Calculated properties

We ran r2SCAN+SOC on the (11-20) ZnWN2 surface (space group No. 194) (t_film = 7.2 Å) and found that its valence band maximum below the vacuum level is 3.99 eV.
We ran DFT (PBEsol) on the (100) ordered In0.2Ga0.8P0.8Sb0.2 surface (space group No. 44) (t_film = 4.0 Å) and found that its valence band maximum below the vacuum level is 5.41 eV.
When the (001) Ra2PdO3 surface (space group No. 71) (t_film = 13.5 Å) is calculated with HSE12s (remark: doubtful: this k-mesh is coarse for a metal), the valence band maximum below the vacuum level is 3.14 eV.
We ran rVV10 on a sheet of HfZrPtSe6 (space group Cm) (2 layers) and found that its valence band maximum below the vacuum level is 5.52 eV.
When the (010) LaSeO3F surface (space group No. 11) (t_film = 14.7 Å) is calculated with DFT (r2SCAN) (remark: doubtful: the cells may differ in a second way, such as a distortion that only some of them made, so their differences needn't come from the stated change), the valence band maximum below the vacuum level is 6.79 eV.
We ran DFT (LDA) on the (100) Tl2HgGeTe4 surface (space group No. 121) (t_film = 12.5 Å) and found that its valence band maximum below the vacuum level is 5.23 eV.
When the (010) MgBe2Te3 surface (space group No. 9) (t_film = 6.3 Å) is calculated with DFT (PBEsol), the valence band maximum below the vacuum level is 5.31 eV.
When a neutral Pb-on-Ca antisite in a sheet of Ca2PbBr6 (27-atom cell) is calculated with HSEsol, the valence band maximum below the vacuum level is 7.70 eV.